Calculated properties

1. the reaction HI* → H* + I* on Si-terminated tetragonal WSi2(112) precovered with 14.5 F per nm², 1.24 nm² cell: rev-vdW-DF2 (remark: the layer has a lower arrangement that the search missed; the surface itself rearranges; counts from the reactant's rearranged layer; the top may be too high, as its layer is in a higher form than the reactant's; may include a further rebuilding of the surface) iodine-hydrogen distance in the activated complex (bond being broken) 2.04 angstrom, imaginary frequency of the transition state (magnitude, rigid slab) 743 cm^-1, Bader charge on the adsorbate in the transition state (net) -0.36 e, ΔE_ZPE‡ for the forward reaction -0.03 eV
2. slab of Ge(111) whose top-layer atoms are each capped with one H, etch step (*Ge)SiH3 → *GeH + SiH2(g) (SiH2 leaving), simulation cell of 1.25 nm²: HSE06-D3(BJ)//r2SCAN+rVV10 (remark: r2SCAN+rVV10 missed its lab check on barriers; a lower path may exist; no saddle was found) activation barrier 3.17 eV